formula	system	functional	zero-point energy [kJ/mol]	coordination number of Ga
[Ga(C3H2O4)3]³⁻ dissolved in water	octahedral, singlet, ligand bound by 6 carboxyl O; ligand, in any protonation state: malonate	B3LYP-D4/C-PCM with no outer waters	431.4	6